DFT results

Experimentally, V2O3 (R-3c) has a density of 4.87 g/cm³ (293 K) and a cohesive energy of 6.2 eV per atom (heat of atomization of crystalline solid). We ran r2SCAN+rVV10 on corundum-type V2O3 [R-3c] and found that its calculated density is 5.07 g/cm^3, its formation energy with respect to competing phases is -44 meV atom⁻¹ and its cohesive energy is 6.39 eV/atom.

We ran r2SCAN on triclinic LaBi(BO3)2 [#1] and found that its calculated density is 5.93 g/cm^3, its formation energy with respect to competing phases is 36 meV atom⁻¹ and its cohesive energy is 6.19 eV/atom.

When hexagonal Lu3BeB5 [#189] is calculated with r2SCAN, the calculated density is 9.25 g/cm^3, the formation energy with respect to competing phases is 48 meV atom⁻¹, the cohesive energy is 5.92 eV/atom and the density of states at the Fermi energy is 0.30 per eV per atom.

We ran r2SCAN+rVV10 on perovskite calcium zirconium sulfide and found that its calculated density is 3.44 g/cm^3, its formation energy with respect to competing phases is 19 meV atom⁻¹ and its cohesive energy is 5.54 eV/atom.